Calculated properties

Q: What does r²SCAN molecular dynamics give for the recoil ejection of GeCl from the surface of clean Ge(100)-p(2×2) buckled-dimer surface after addition of 3.1 Cl atoms per nm² (kick along the outward normal to the group GeCl as a whole, which has 3 Ge-Ge bonds to the surface and whose Ge lies 2.03 Å below the highest atom, 1.28 nm² cell at 0 K, one trajectory after a recoil of 6.1 eV)?
A: The force pulling the GeCl back (at 185.32 fs) is 0.56 eV/Å and the force pulling the GeCl back (at 238.91 fs) is 0.27 eV/Å.